{"compound": "MoOBr2* on O-precovered Mo(110), 8.0 O nm⁻²", "system": "1.12 nm² surface supercell", "method": "optB88-vdW//rev-vdW-DF2", "remark": "the same calculation in rev-vdW-DF2 missed its lab check on clean surfaces", "adsorption energy (negative values indicate binding) [eV]": -3.79}
{"compound": "H2O on Si0.5Ge0.5(100) whose Si–Ge dimers carry OH on Si and H on Ge, alternating sides along the row", "system": "not dissociated, surface concentration 0.82E14 cm-2", "method": "r2SCAN+rVV10", "remark": "not checked against measurements; one random arrangement of the alloy", "E_ads (negative for stable adsorption) [eV]": -0.68}
{"compound": "N adatom on amorphous Al2O3 with 7.2 OH/nm²", "system": "θ = 0.90 nm⁻²", "method": "ωB97M-V//r2SCAN+rVV10", "remark": "not checked against measurements; one small patch, and a learned potential made the glass; the surface is metastable, as it has a lower form; at best metastable, as a reacted form is lower in r2SCAN+rVV10; a bond of the surface opens", "E_ads (negative for stable adsorption) [eV]": -0.91, "adsorption energy relative to ½ N2 [eV]": 4.10}
{"compound": "HCl on Si(100)-(2×1) with each dimer atom capped by a single Cl", "system": "not dissociated, surface concentration 0.85E14 cm-2", "method": "HSE06-D3//r2SCAN+rVV10", "remark": "not checked against measurements", "E_ads (negative for stable adsorption) [eV]": -0.16}
{"compound": "AlH3 adsorbed on Al/Ir-terminated IrAl(110)", "method": "optB88-vdW//rev-vdW-DF2", "remark": "the same calculation in rev-vdW-DF2 missed its lab check; a bond is so stretched that an adsorbate may be little more than its pieces", "adsorption energy (negative values indicate binding) [eV]": -3.50, "reaction energy for formation from Al(s) and H2(g) [eV]": -2.29}
{"compound": "O2 adsorbed on Ge(100)-(2×1), with one H on each dimer atom", "system": "coverage 0.78 per nm², intact", "method": "rev-vdW-DF2//r2SCAN+rVV10", "remark": "not checked against measurements; at best metastable, as a reacted form is lower in r2SCAN+rVV10; a bond of the surface opens", "E_ads (negative for stable adsorption) [eV]": -1.26}
{"compound": "Hf(NEtMe)4 adsorbed on bare NiSi(010), in the setting Pnma, whose b is the shortest axis", "system": "not dissociated, surface concentration 0.44E14 cm-2", "method": "vdW-DF2", "remark": "not checked against measurements; the thin slab distorts; the surface is metastable, as it has a lower form", "E_ads (negative for stable adsorption) [eV]": -0.81}
{"compound": "SiHMe3 adsorbed on bare cubic TaN(100), distorted", "system": "not dissociated, surface concentration 0.65E14 cm-2", "method": "r2SCAN+rVV10", "remark": "this method missed its lab check; the thin slab distorts; the surface is metastable, as it has a lower form; at best metastable, as a reacted form is lower in r2SCAN+rVV10", "E_ads (negative for stable adsorption) [eV]": -0.86}